{"formula": "bare Ta(110) substrate", "case": "ordered monolayer of the alkyne C12H5F17 (R-C≡CH → RCC* + ½ H2, R = 1H,1H,2H,2H-perfluorodecyl), 3.72 molecules per nm², 2 per cell", "xc": "BEEF-vdW on rev-vdW-DF2 geometries", "remark": "not checked against measurements", "reaction energy per molecule relative to the uncoated surface and gas-phase molecules (negative = favorable) [eV]": -4.38, "substrate work function before coating [eV]": 5.01}